LDA run on Sc4Se5S (space group Fdd2) (remark: doubtful: it includes the strain energy of another functional's geometry) finished: formation energy = -1.86 eV/atom
r²SCAN run on Pd₂YBaP₂ (space group P3̄m1, no. 164) finished: formation energy = -1.27 eV/atom